DFT results

1. monoclinic Pt5Ag6 [C2/m], (100) face, 9.1 Å film: HSE06 hybrid DFT calculated VBM–CBM gap 0.0 eV
2. rhombohedral CoPt2Al4 [R-3m]: HSE06 hybrid DFT calculated VBM–CBM gap 0.0 eV
3. orthorhombic zinc telluride [Pmmn]: HSE06 hybrid DFT calculated VBM–CBM gap 2.1 eV [measured: ZnTe (cubic, F-43m): band gap 2.28 eV (300 K, direct)]
4. tetragonal TiPd4 [I4/m]: mBEEF calculated VBM–CBM gap 0.0 eV